{"formula": "triclinic Au2SbAsS4", "sg": "P1", "xc": "r²SCAN", "compression modulus [GPa]": 22}
{"formula": "tetragonal CaCu2SiO4", "sg": "I-42m", "xc": "HSE", "remark": "doubtful: it relaxed to a cell whose proportions differ from the given one's by over 8%; without LO-TO splitting", "highest phonon wavenumber at q = 0 (without LO–TO splitting) [cm-1]": 883}
{"formula": "tetragonal SrZrAg2", "sg": "P4/mmm", "xc": "HSE", "theoretical Eg [eV]": 0.00}
{"formula": "MgZr3Pt2CuAl2", "sg": "Amm2", "xc": "HSE", "electronic density of states near the Fermi level (within about 0.2 eV) [states/eV per atom]": 0.258}
{"formula": "trigonal GaAlAs2", "sg": "P3m1", "case": "+1.5% equibiaxial strain in (0001), other strain components zero", "xc": "SCAN", "strain energy [meV/atom]": 5.837, "mean biaxial stress (tension positive) [GPa]": 2.690}
{"formula": "monoclinic LuTaSe4", "sg": "P2/c", "xc": "HSE03", "speed of sound (shear waves, polycrystal) [km/s]": 1.806, "θD from the mean sound velocity [K]": 207.6}
{"formula": "tetragonal CaIrCoSi2", "sg": "I-4m2", "xc": "LAK", "electronic density of states near the Fermi level (within about 0.2 eV) [states/eV per atom]": 0.300}
{"formula": "cubic SrSiF6", "sg": "Fm-3m", "xc": "optB88-vdW", "average volume per atom [A^3/atom]": 17.6}